Formula & Symmetry & System & Method & Remark & ΔH relative to the trigonal prismatic 2H polytype [meV/atom] \\
\hline
NbS2 & Pa-3, cubic & at 8 GPa & LDA & doubtful: it includes the strain energy of another functional's geometry & 407.2 \\